{"compound": "LiAl(SO4)2", "space_group": "Cm", "method": "r²SCAN", "calculated E_g (direct) [eV]": 6.70}
{"compound": "LiErS2", "space_group": "R-3m", "method": "rev-vdW-DF2", "ΔE_f [eV/atom]": -1.9}